Simulation summary

formula  space group  method  density ρ [g/cc]  energy relative to the most stable decomposition products [meV/atom]  E_coh [eV/atom]  DOS(EF) [per eV per atom]
NbRh5  Cmmm  r2SCAN meta-GGA  11.79  12  5.98  0.73